| compound | system | functional | remark | result |
|---|---|---|---|---|
| bare TiN(100) | (2,4-dimethylpentadienyl)(ethylcyclopentadienyl)ruthenium adsorbed on a full inhibitor layer of ethanol (bound by EtOH → C2H5O* + ½ H2; 6.7 per nm²), 1.78 nm² cell, gas at 10 Pa | transition-state theory on rev-vdW-DF2//r2SCAN+rVV10 | not checked against measurements; with estimated vibrations | lg θeq for molecular adsorption at 250 °C, with no reactions considered -11.2 |
| non-crystalline In₂O₃ | O atom (bonded to 4 In; 3.01 Å from the defect) at an O vacancy holding two H (charge +2; as one H on metal and a hydroxyl; the missing O was bonded to 4 In; nearest metals In at 2.1 Å, In at 2.5 Å, In at 2.8 Å, In at 2.9 Å and In at 3.5 Å) | r2SCAN | such values missed their lab check; a learned potential made the glass | ¹⁷O QCC (C_Q) 0.98 MHz; η (EFG) 0.46 |